DFT results

Formula, Symmetry, Case, Method, Remark, Result
ZnAgRbS2, Cmme, "neutral Zn vacancy (VZn), 40-site supercell", GGA-PBEsol, "doubtful: the moment doesn't fit the electron count, so bands are partly filled on this k-mesh", net spin magnetization integrated over the cell 0.713 μ_B; maximum site-projected spin moment 0.051 μ_B
Cu2Y2Te, P-6m2, "substitutional Mn on the Cu site (MnCu) (site 2 of 2), x_Mn = 5.56%", TASK, doubtful, net spin magnetization integrated over the cell 10.19 μ_B
Cd5ZnSe2Te4, P3m1, "Sb substituting for Te (site 2 of 4), 1 in 16", r²SCAN, "doubtful: the moment doesn't fit the electron count, so bands are partly filled on this k-mesh", net spin magnetization integrated over the cell 0.778 μ_B; maximum site-projected spin moment 0.190 μ_B
ilmenite NiTiO3, R-3, "K substituting for Ti, 1 in 8", r²SCAN, not the ground state, net spin magnetization integrated over the cell 13 μ_B; maximum site-projected spin moment 1.654 μ_B
WSnO4, P213, "In substituting for Sn, 1 in 4", GGA-PBEsol, -, net spin magnetization integrated over the cell 1 μ_B; maximum site-projected spin moment 0.405 μ_B
SbTe, P-3m1, "substitutional Pd on the Sb site (PdSb) (site 2 of 3), 1 of 24 replaced", rVV10, doubtful, net spin magnetization integrated over the cell 1.046 μ_B
ordered Ga0.375Al0.625P, Amm2, "neutral P vacancy (VP) (site 6 of 6), 32-site supercell", r2SCAN+D3(BJ)-ATM, doubtful, net spin magnetization integrated over the cell 1 μ_B
InN, F-43m, "Au substituting for In, 1 in 27", OFR2, -, net spin magnetization integrated over the cell 2 μ_B; maximum site-projected spin moment 0.474 μ_B
Ca4Sn3GeN8, R-3m, "neutral Ca vacancy (site 1 of 2), 32-atom cell", LDA, "doubtful: the moment doesn't fit the electron count, so bands are partly filled on this k-mesh", net spin magnetization integrated over the cell 1.427 μ_B; maximum site-projected spin moment 0.134 μ_B
PbI2, -, "substitutional Ag on the Pb site (AgPb) in a sheet, 1 of 12 replaced", GGA-PBEsol, -, net spin magnetization integrated over the cell 1 μ_B; maximum site-projected spin moment 0.193 μ_B
ZnCo3Sc4, P4/mmm, "substitutional Cu on the Zn site (CuZn), 1 of 4 replaced", r²SCAN, doubtful, net spin magnetization integrated over the cell 3.123 μ_B
Al2InAs2Sb, P3m1, "substitutional Zn on the In site (ZnIn) (next to 1 As and 3 Sb), 1 of 8 replaced", r2SCAN+D4, "doubtful: the moment doesn't fit the electron count, so bands are partly filled on this k-mesh", net spin magnetization integrated over the cell 0.556 μ_B; maximum site-projected spin moment 0.046 μ_B
Cd6MgSeTe6, R3m, "substitutional Sb on the Se site (SbSe), 1 of 4 replaced", HLE16, -, net spin magnetization integrated over the cell 1 μ_B; maximum site-projected spin moment 0.319 μ_B
RbUO3, Pm-3m, "Cs substituting for Rb, 1 in 7", PBEsol+SOC, "doubtful: the moment doesn't fit the electron count, so bands are partly filled on this k-mesh", net spin magnetization integrated over the cell 5.278 μ_B; maximum site-projected spin moment 0.812 μ_B; magnitude of the largest atomic orbital magnetic moment 0.932 μ_B
CoAgF4, Cmmm, "substitutional Zn on the Co site (ZnCo), 1 of 4 replaced", r²SCAN, not the ground state, net spin magnetization integrated over the cell 11 μ_B; maximum site-projected spin moment 3.069 μ_B
YBa3Sb3, C2/c, "substitutional Ti on the Y site (TiY), 1 of 4 replaced", r²SCAN, -, net spin magnetization integrated over the cell 1 μ_B; maximum site-projected spin moment 1.047 μ_B
K2MgCl2I2, I4/mmm, "neutral H interstitial, 35-atom cell", r²SCAN, -, net spin magnetization integrated over the cell 1 μ_B
RuLaBa2O6, P-1, "substitutional Sr on the La site (SrLa), 1 of 4 replaced", r2SCAN+D3(BJ), not the ground state, net spin magnetization integrated over the cell 11 μ_B; maximum site-projected spin moment 1.675 μ_B
L12 Pt3Co, -, "substitutional Ni on the Co site (NiCo), 1 of 8 replaced", GGA-PBEsol, doubtful, net spin magnetization integrated over the cell 19.22 μ_B
SnFe3, P63/mmc, "substitutional Si on the Sn site (SiSn), 1 of 6 replaced", HSE06, "doubtful: the cells may differ in a second way, such as a distortion that only some of them made, so their differences needn't come from the stated change", net spin magnetization integrated over the cell 53.04 μ_B; maximum site-projected spin moment 3.147 μ_B
AlIn4CuSe8, P-42m, "substitutional Sb on the Se site (SbSe) (next to 1 Cu and 2 In), 1 of 16 replaced", GGA-PBEsol, doubtful, net spin magnetization integrated over the cell 0.333 μ_B; maximum site-projected spin moment 0.075 μ_B
ordered Cs0.5Rb0.5Cd0.5Hg0.5Sb, P3m1, "substitutional In on the Hg site (InHg), 1 of 4 replaced", GGA-PBEsol, doubtful, net spin magnetization integrated over the cell 0.439 μ_B; maximum site-projected spin moment 0.044 μ_B
TiHf2S4Se2, -, "neutral S vacancy (VS) (next to 3 Hf) in a sheet, 27-site supercell", PBEsol+SOC, -, net spin magnetization integrated over the cell 0.028 μ_B; maximum site-projected spin moment 0.045 μ_B
Ga2Se3, I41md, "neutral Se-on-Ga antisite defect (SeGa), 40-site supercell", SOGGA, -, net spin magnetization integrated over the cell 0.999 μ_B; maximum site-projected spin moment 0.282 μ_B
Be5Zn5S8Te2, Cm, "Au substituting for Zn (site 3 of 5), 1 in 10", r2SCAN+D4, doubtful, net spin magnetization integrated over the cell 0.289 μ_B; maximum site-projected spin moment 0.046 μ_B
Al4Ga3As7, Cm, "neutral Al vacancy (VAl) (site 1 of 4), 28-site supercell", r²SCAN, "doubtful: the moment doesn't fit the electron count, so bands are partly filled on this k-mesh", net spin magnetization integrated over the cell 1.145 μ_B; maximum site-projected spin moment 0.217 μ_B
NiSr4O6, R-3c, "neutral Sr vacancy (VSr) (6-fold site), 44-site supercell", mTASK, -, net spin magnetization integrated over the cell 1.997 μ_B; maximum site-projected spin moment 0.282 μ_B
MnCsCl3, Pm-3m, "substitutional Bi on the Mn site (BiMn), 1 of 8 replaced", r²SCAN, -, net spin magnetization integrated over the cell 4 μ_B; maximum site-projected spin moment 4.554 μ_B
Bi3ScO6, P21/c, "substitutional Pb on the Bi site (PbBi) (6-fold site), 1 of 12 replaced", GGA-PBEsol, "doubtful: the moment doesn't fit the electron count, so bands are partly filled on this k-mesh", net spin magnetization integrated over the cell 0.832 μ_B; maximum site-projected spin moment 0.146 μ_B
YK2SbS4, P2/m, "neutral Sb-on-S antisite defect (SbS) (next to 2 Sb and 1 Y), 32-site supercell", WC, -, net spin magnetization integrated over the cell 0.967 μ_B; maximum site-projected spin moment 0.237 μ_B
ZnCd3Mg2S6, P3m1, "substitutional In on the Cd site (InCd) (site 1 of 3), 1 of 12 replaced", LDA, "doubtful: the moment doesn't fit the electron count, so bands are partly filled on this k-mesh", net spin magnetization integrated over the cell 0.564 μ_B; maximum site-projected spin moment 0.164 μ_B
CoRaO6At, P312, "neutral Cu interstitial (Cu_i), 27-site supercell", Hartree-Fock, -, net spin magnetization integrated over the cell 1 μ_B; maximum site-projected spin moment 0.213 μ_B